Simulation summary

compound; case; theory; ²⁷Al quadrupolar coupling constant [MHz]; spin density integrated over the atom's Voronoi cell [electrons]
wurtzite aluminum nitride; Si atom occupying an Al lattice site neighboring a Zn atom occupying an Al lattice site, charge +1, spin 1/2, about C1 symmetry, nucleus: Al with 4 N at 1.87 to 1.91 Å, 1.91 Å from the atom with the most spin; DD-PBE0 on HSE06 geometries; 5.12; -0.003